Computed values

* Si, Si-Sn pair (Si_i–Sn_Si), charge +2, atom: Sn with 5 Si at 2.52 to 2.84 Å, part of the defect: r²SCAN ΔSCF (remark: such values missed their lab check, which had only other elements; one k-point can split like atoms by about 0.3 eV) Sn 3d BE shift referenced to the tin-on-silicon defect with charge 0 0.87 eV, initial-state component of the Sn 3d XPS chemical shift, referenced to tin substituting for silicon in the 0 charge state 0.95 eV, final-state component of the Sn 3d CLS (vs. Sn_Si with q = 0) -0.08 eV